compound & symmetry & system & theory & result \\
\hline
NiIr$_2$ & - & thin film exposing the (001) face, approximately 12 Å thick, {110} in cubic notation, with copper replacing the outermost iridium & r2SCAN meta-GGA & density of states within about 0.2 eV of the Fermi energy 1.190 states/eV per atom \\
Mo$_3$Tb$_2$Si$_4$(010) surface & #14 & 10.2 Å thin film & GGA-PBEsol & density of states within about 0.2 eV of the Fermi energy 2.016 states/eV per atom; spin polarization near E$_F$ -71.55 %; maximum local spin moment 5.985 Bohr magnetons \\
WGe$_2$(101) surface & #139 & 9.2 Å thin film & HSE06 hybrid DFT & density of states within about 0.2 eV of the Fermi energy 0.307 states/eV per atom \\
Cu$_4$Pt & - & thin film exposing the (001) face, ≈7 Å thick, Cu → Ag substitution at the outermost Cu sites & GGA-PBEsol & density of states within about 0.2 eV of the Fermi energy 0.352 states/eV per atom \\